CdPb₂O₂BrCl in P1̄ by B3PW91 → computed bandgap 3.61 eV
NiCuSn6 in R-3, (10-10) surface, 8.9 Å film by HSE (remark: doubtful: the cells may differ in a second way, such as a distortion that only some of them made, so their differences needn't come from the stated change) → work function Φ 4.15 eV
ZnSnSSe in P3m1, freestanding sheet, 1L by TASK (remark: doubtful) → E_vac − E_CBM 3.25 eV
Ba₃Hf₂InO₉ (barium hafnium indium oxide) in P3̄m1, Sr incorporated on the Ba sublattice (Sr_Ba) (site 1 of 2), substituted fraction x = 1/6 by r²SCAN → density of electronic states g(E) within roughly 0.4 eV on either side of the Fermi level 0.733 states/eV per atom
CuSnBiSe₃ (copper tin bismuth selenide) in P2₁/m, neutral Sn vacancy (V_Sn), 24-atom simulation cell by LDA (remark: doubtful: the moment doesn't fit the electron count, so bands are partly filled on this k-mesh) → total magnetization of the cell 0.541 μB, largest local magnetic moment (spin contribution) 0.061 μB
Pd-Au-Ag-Sn compound PdAu₃Ag₅Sn₃ in P3m1, In incorporated on the Pd sublattice (In_Pd), substituted fraction x = 1/4 by r²SCAN (remark: doubtful) → energy of substitution 0.29 eV
Zr₂Se (zirconium selenide) in P6₃/mmc, Te incorporated on the Se sublattice (Te_Se), substituted fraction x = 1/8 by MS-B86bl → density of electronic states g(E) within roughly 0.4 eV on either side of the Fermi level 0.571 states/eV per atom
Y₂GaSnGe (yttrium gallium tin germanide) in Cm by MACE-MPA-0 (machine-learned potential) → cell volume per atom 23.9 Å^3/atom
Mo2S2SeTe in Cm by HSE06+D3 → computed bandgap 1.36 eV
W-Rh-Pt-Ni compound WRhPtNi in I4̄m2, (1 0 0)-oriented surface, 9.5-Å-thick slab by r2SCAN-L (remark: doubtful: it includes the strain energy of another functional's geometry) → surface energy σ 2.69 J/m2
WFeCo2 in P4/mmm, Ti substituting for W, 1 in 8 by r²SCAN → unit-cell edge length a 3.532 Å, c 3.613 Å, avg. dopant–NN distance (12 neighbors) 2.529 Å, relative variation of the volume per atom -0.134 %
ZrSn₃Se₈ (zirconium tin selenide) in P2/m, freestanding sheet, 1L by rVV10 → energy of cleavage 0.38 J/m2
Zr₂TaSe₆ (zirconium tantalum selenide) in R3̄, freestanding sheet, 1L by HSE06+D3(BJ) (remark: doubtful: it includes the strain energy of another functional's geometry) → formation energy per atom -1.11 eV/atom
Ba₂P₇I in P2₁/m by evGW0@r2SCAN → computed largest energy gap near the Fermi level 2.777 eV, computed energy gap between occupied and unoccupied states 2.777 eV
Pt₃S₃TeSe₂ in Cm by r2SCAN+SOC (remark: doubtful: it includes the strain energy of another functional's geometry) → formation energy per atom -0.42 eV/atom
calcium orthostannate (Ca₂SnO₄) in Pbam, (1 0 0)-oriented surface, 8.6-Å-thick slab by HSE → computed lowest direct band-gap energy E_dir 3.028 eV [expt.: bulk Ca2SnO4 (Pbam): band gap = 5.05 eV]